First-principles data

Crystal	Symmetry	Case	Functional	Remark	Activation energy of diffusion at a fixed vacancy concentration [eV]
orthorhombic nickel monosilicide (NiSi)	Pnma, no. 62	vacancy-mediated tin diffusion, Si-site species + V_Si pair, cell setting with b < a < c	PBEsol on r2SCAN geometries	the same calculation in r2SCAN missed its lab check; an upper bound	1.26
tetragonal copper dialuminide (CuAl2)	I4/mcm, no. 140	vacancy-mediated chromium diffusion, replacing aluminum, with an aluminum-site vacancy as its partner	RPBE on r2SCAN geometries	the same calculation in r2SCAN missed its lab check; an upper bound	0.57
cubic zirconium nitride (ZrN)	Fm-3m, no. 225	vacancy-mediated silicon diffusion, replacing zirconium, with a zirconium-site vacancy as its partner	RPBE on r2SCAN geometries	the same calculation in r2SCAN missed its lab check	3.26
cubic hafnium nitride (HfN)	Fm-3m, no. 225	vacancy-mediated silicon diffusion, replacing nitrogen, with a nitrogen-site vacancy as its partner	PBEsol on r2SCAN geometries	the same calculation in r2SCAN missed its lab check	3.40